Computed values

With DFT-r2SCAN, we obtain for the (001) surface of TaIr4Si (P21/m) an electron work function of 4.8 eV.